First-principles data

According to r²SCAN on HSE06 geometries, the Co interstitial in alpha-Al2O3 in R-3c (charge +2, spin 3/2, about Ci symmetry, nucleus: Co with 6 O at 1.98 to 1.99 Å and 2 Al at 2.25 Å, part of the defect and with the most spin) has a Voronoi atomic spin population ρ of 2.535 electrons.
At the ωB97X-D3(BJ) level, the encounter complex in the gas-phase protolytic reaction of Hf(CH3O)2(NH2)2 with NH3 yielding Hf(CH3O)(NH2)3 and CH3OH (singlet) shows a ΔS(298 K, 1 bar) relative to separated reactants of -145.5 J/(mol K) and a q_Hirshfeld (first reactant fragment) of -0.26 e.
According to hybrid DFT (HSE06), migration of the B interstitial in fluorite CaF2 (path: the lowest for long-range travel, charge -1) (remark: a rival form or path lies close; the supercell may bias an open shell's anisotropy; not checked against measurements) has a lowest principal value of the migration dipole tensor, P_saddle − ⟨P_ground⟩ with the ground state averaged over its orientations (positive when it dilates the lattice) of -4.5 eV, a ΔP2 (ΔP1 ≤ ΔP2 ≤ ΔP3), principal values of the saddle-point elastic dipole minus the orientation-averaged ground-state dipole, positive = expansive of -2.5 eV and a maximum eigenvalue of the elastic dipole difference P_saddle − ⟨Pgs⟩, with ⟨ ⟩ the average over orientations (positive = expansive) of 6.7 eV.
According to HSE06-D3(BJ) on r²SCAN+rVV10 geometries, a bilayer of PtSSe (S-Pt-Se from the bottom) midway between AbC AcB and AbC BaC stacking (sites lettered from the bottom, anions in capitals) (remark: not checked against measurements; sensitive to the layer spacing, which this method didn't relax) has a stacking energy ΔE_stack relative to the AbC AcB registry of 33.94 meV per unit cell.
According to PBEsol ΔSCF on HSE06 geometries, an O atom (bonded to 2 Si at 1.65 to 1.66 Å with an angle of 145°; 1.7 Å from the defect's centre; 0.1 Å into the Si from the Si/SiO2 interface at the channel's upper face) at a Si dangling bond (backed by two Si and one O) (charge 0; spin moment 1 μB; 0.6 Å into the Si from the Si/SiO2 interface at the channel's upper face) in a stack of HfO2/SiO2 (IL)/Si(001) (remark: atoms' shifts narrowly missed their lab check; one small model of the interface; the mean of any spin-split line) has a defect-induced shift in the O 1s binding energy of the same atom of -0.12 eV.
According to r²SCAN with semicore states, an O atom (bonded to 1 In and 3 Zn at 1.95 to 2.22 Å) in amorphous In-Zn oxide (In:Zn = 1:5) (defect-free, quenched sample 3) (remark: such values missed their lab check; a learned potential made the glass) has an electric quadrupole coupling constant C_Q of the O-17 nucleus of -2.15 MHz.
At the TASK level, near-interfacial O_i defect in an a-ZrO2/a-SiO2 stack (0.8 Å into the amorphous ZrO2 from interface 1, bonded to 2 O at charge +2, bonded to 3 Zr at charge -2) (remark: one site in one model; a metastable level in HSE06; the defect moves or rebonds away from this site; its depth differs with its charge; the same calculation in HSE06 missed its lab check) shows a thermodynamic charge-state transition energy (+1/0) measured from the valence band top of amorphous ZrO2 of 0.43 eV.
At the harmonic transition-state theory on rev-vdW-DF2 level, N(CH3)2* dissociation to CH3NCH2* + H* at the (111) surface of platinum (remark: this method missed its lab check on barriers) shows a log10 kf(200 °C) in s⁻¹ of 10.4, a log10 kf(300 °C) in s⁻¹ of 10.9, a log10 kf(400 °C) in s⁻¹ of 11.3 and a log10 of the site-normalized backward rate constant in s⁻¹ at unit coverages, 300 °C of 6.0.
At the hybrid DFT (HSE06) level, a pair made of a N atom occupying an O lattice site and a Ge atom occupying a Ga lattice site in β-Ga2O3 in C2/m (charge +1, spin 1/2, on the Ga site with 4 O at a mean 1.84 Å and the O site with 3 Ga at a mean 1.87 Å, about C1 symmetry, nucleus: O with 3 Ga at 1.84 to 1.94 Å, 2.93 Å from the atom with the most spin) shows a ¹⁷O A_iso of -4.54 MHz, a ¹⁷O anisotropic HFCC A_aniso (A∥ = A_iso + 2A_aniso) of -4.91 MHz, a ¹⁷O quadrupole coupling constant of 6.16 MHz, a quadrupolar asymmetry parameter ηQ of 0.10, a Voronoi atomic spin population ρ of 0.026 electrons and a PAW-sphere s spin population of the atom of 0.001 electrons.
According to hybrid DFT (HSE06), a near-interface V_Ga for Si3N4 on polar-face Al0.25Ga0.75N (3.9 Å into the Al0.25Ga0.75N from interface 2, the N face, (000-1), of Al0.25Ga0.75N against Si3N4, at a site bonded to 4 N) (remark: one site in one model; the defect moves or rebonds away from this site; this method missed its lab check) has an isotropic hyperfine coupling constant A_iso of the 14N nucleus with the most spin density, charge state +2 of 51.8 MHz.
According to hybrid DFT (HSE06), Pt on As's site in monoclinic As2Se3 in P21/c (on the 4e site with 3 Se neighbours at a mean 2.42 Å) (remark: spin-orbit coupling matters here, and is left out; less sure for a partly filled d or f shell; a charge may not be stable) has a (-/2-) CTL above the VBM of 1.63 eV, a (-/2-) CTL below the CBM of 0.40 eV, a (2-/3-) CTL above the VBM of 1.67 eV and a (2-/3-) CTL below the CBM of 0.36 eV.
According to r²SCAN+rVV10 + harmonic transition-state theory on rescaled r²SCAN geometries and vibrations, P migration by the interstitial mechanism in TiSi in Pnma (in the slowest direction, along [001]) (remark: not checked against measurements; most of the impurity would be trapped at vacancies, so a measured diffusivity would be lower) has a log₁₀[D(100 °C)/(m² s⁻¹)] of -36.5, a log₁₀[D(400 °C)/(m² s⁻¹)] of -23.0, a log₁₀[D(800 °C)/(m² s⁻¹)] of -16.7, an Arrhenius activation energy Ea of diffusion at 400 °C of 2.24 eV and a log₁₀[D₀/(m² s⁻¹)] at 400 °C of -6.2.
According to ωB97M-V/SMD//B3LYP-D4, the first transition state in the aqueous oxidation of the Ge-Si bond of GeH(SiH3)(OH)-SiH3 (a cluster model of SiGe) by H2O2 with F⁻ (3 further explicit waters, etchant at 1 mol/L, its parts already together, multistep oxidation; at this point: Si-O forms and H transfer) has a Ge(central)–Si(leaving) Wiberg index of 0.94, an intrinsic atomic orbital partial charge on the central germanium atom of 0.43 e and a leaving-silicon IAO charge of 0.55 e.
At the DFT (PBEsol) level, the band of the Ir-O stretch of O bonded to Ir and Mo (2 modes per cell) at the reacting site after the step MoO2Cl2 → MoO2Cl* + Cl* on bare Ir(111) surface (1.0 nm² cell) (remark: not checked against measurements; the product may have lower forms) shows an IR intensity per cell from the dynamic dipole normal to the surface of 0.1 km/mol.
According to HSE06 on r²SCAN geometries, the recoil ejection of F from the surface of AlN(0001) covered with ¾ F per top-layer Al (kick along the outward normal to the F atom, which has 1 F-Al bond to the surface and is outermost, 1.00 nm² cell at 0 K) (remark: not checked against measurements) has an unrelaxed removal energy of neutral F (all atoms fixed) of 6.84 eV.
According to HSE06-D3(BJ)//r²SCAN+rVV10, the reaction O-H* + O-Zr(C5H5)(NMe2)2* → (O)2Zr(C5H5)(NMe2)* + HNMe2 (later ligand exchange; following O-H* + ZrCp(NMe2)3 → O-Zr(C5H5)(NMe2)2* + HNMe2; the grafted Zr is bonded to one O and one OH of the surface) on hydroxylated hexagonal La2O3(0001) surface with 10.0 OH/nm² (1.20 nm² cell) (remark: not checked against measurements; may be largely strain; other bonds change too) has a reaction energy ΔEr to the isolated products of 0.45 eV, a ΔE(ads. products), pre-desorption reaction energy of -0.21 eV and an energy required to desorb the gaseous product of 0.65 eV.
According to r²SCAN on HSE06 geometries, a pair made of a Sc atom occupying a Hf lattice site and a C atom occupying an O lattice site in polar orthorhombic HfO2 in Pca2_1 (charge 0, spin 1/2, on the O site with 3 Hf at a mean 2.10 Å, about C1 symmetry, nucleus: O with 2 Hf at 2.00 to 2.05 Å and 1 Sc at 2.31 Å, 2.86 Å from the atom with the most spin) (remark: this charge is never the stable one; the electron may be partly the host's own) has a ¹⁷O quadrupole coupling constant of 0.96 MHz and a Voronoi atomic spin population ρ of 0.029 electrons.
At the harmonic transition-state theory on optB88-vdW//rev-vdW-DF2 level, the reaction CH2CO* → CH2* + CO* on Rh(100) (remark: the same calculation in rev-vdW-DF2 missed its lab check on barriers) shows a log10 kf(200 °C) in s⁻¹ of 7.3, a log10 kf(300 °C) in s⁻¹ of 8.5, a log10 kf(400 °C) in s⁻¹ of 9.4, a log10 of the site-normalized backward rate constant in s⁻¹ at unit coverages, 300 °C of 3.0 and a common logarithm of the reaction probability per molecule striking the surface from the gas at 300 °C of 0.0.
According to r²SCAN+rVV10, rutile TiO2 with 1 Zn substituting for Ti and 1 Zn interstitial per 16 formula units (lowest arrangement found, stress-free, space group Cm) (remark: not checked against measurements; the rutile cell can't hold a distortion that may lower it) has an O contribution to the valence band maximum of 0.85, a Zn contribution to the valence band maximum of 0.11, a relative contribution of Ti orbitals to the CB edge of 0.94 and a relative contribution of O orbitals to the CB edge of 0.05.
According to PBEsol + non-self-consistent spin-orbit coupling on rescaled r²SCAN geometries, an unsupported (0001) film with a thickness of 1.11 nm, made of hexagonal MoP in P-6m2 (7 atomic layers, both faces Mo-terminated, with 5.5 Cl atoms/nm² adsorbed in an ordered layer on the top face, 300 K, current along [1-100]) (remark: not checked against measurements; the adsorbed atoms are so close that they probably repel and overlap) has a ballistic conductance per unit width of 9.70 G₀/nm, a ballistic conductance per unit cross-sectional area of 0.680 ×10¹⁵ S/m², a conductance per unit cross section relative to bulk in the ballistic limit of 1.10, a conductivity normalised by its bulk value at the same constant τ of 0.498 and a ballistic conductance relative to the clean film along the same crystal direction of 0.992.
According to DFT (r2SCAN), a pair made of an In vacancy and a Si atom occupying an In lattice site in CuAu-I ordered GaInAs2 (In and Ga in alternate (001) planes (the real alloy is mostly random), charge -1, Cs symmetry, local vibrational mode: the highest of 3) has a fraction of the mode's kinetic energy localized on the defect's Si atom of 0.83, a squared amplitude of the normalised mass-weighted eigenvector on one As atom at a distance of 2.40 Å from the defect Si of 0.10, a squared amplitude of the normalised mass-weighted eigenvector on one As atom at a distance of 2.43 Å from the defect Si of 0.04 and an angle between the c axis and the displacement of the defect Si atom of 82 deg.
According to r²SCAN+rVV10, a wurtzite Ga0.67Sc0.33N(0001) film sandwiched between two Cu(111) electrodes under short-circuit boundary conditions (8 cation planes thick, ordered alloy with zigzag chains of the rarer cation, fcc Cu strained to fit the film, abrupt single-domain model, planes counted from the interface that the polarization points away from) (remark: not checked against measurements) has an out-of-plane polar cation–anion displacement δz in cation plane 7 of 0.57 Å and an out-of-plane polar cation–anion displacement δz in cation plane 8 of 0.64 Å.
At the rev-vdW-DF2//r²SCAN+rVV10 level, the etch step (*Si)3CH + F(g) → (*Si)3C• + HF(g) (F• taking H) on (000-1) face of 4H-SiC with a monolayer of H, one on each top C atom (0.98 nm² cell) (remark: not checked against measurements; on the hexagonally stacked one of this polytype's two terraces) shows an energy change of reaction, separated reactants to products after desorption of -1.81 eV, a reaction energy from the separated reactants to the adsorbed products, before desorption of -2.27 eV and an E_des(product) of 0.47 eV.
According to LAK on r²SCAN geometries, a Zn atom (bonded to 4 O; 3.54 Å from the defect) at interstitial H (charge -1; as H on metal; nearest metals Zn at 1.6 Å, Zn at 1.8 Å, Zn at 3.1 Å, Zn at 3.2 Å and Ga at 3.3 Å) in amorphous Ga-Zn-O with Ga:Zn = 1:5 (remark: such values missed their lab check; a learned potential made the glass; usually not the lowest form at this charge; the sign means little, as η is near 1) has a ⁶⁷Zn quadrupolar coupling constant C_Q of 18.0 MHz.